Formula  Space group  Functional  Calculated electronic band gap [eV]
VTaO4  I41md  HSE  2.8
BaSrMg2SiGe  Imm2  GGA-PBEsol  0.0